Simulation summary

Crystal  Symmetry  Method  Result
LiEuSn  Pnma, #62  r2SCAN meta-GGA  calculated density 5.84 g/cm³; E_compound − E_competing phases 20 meV/atom; cohesive energy (E_coh) 2.97 eV per atom; electronic density of states at the Fermi level N(E_F) 1.06 per eV per atom
TlSe-type thallium indium ditelluride  -  HSE06 with spin-orbit coupling where it matters, at 300 K  conduction-band DOS effective mass from HSE06 0.88 m_0